Computed values

HSE06 on r2SCAN geometries run on amorphous-phase InGaZnO4, Ga atom (bonded to 4 O; 2.81 Å from the defect) at an O vacancy holding one H (charge -1; as H on metal; the missing O was bonded to 2 Ga and 1 Zn; nearest metals In at 2.0 Å, In at 2.1 Å, In at 2.4 Å, Ga at 2.8 Å and Ga at 3.5 Å) (remark: such values missed their lab check; a learned potential made the glass; it may ionize in a larger cell; metals trap two of the electrons, and in HSE06 such forms are almost never as stable as charge +1) finished: ⁷¹Ga quadrupole coupling C_Q (eQV_zz/h) = 24.4 MHz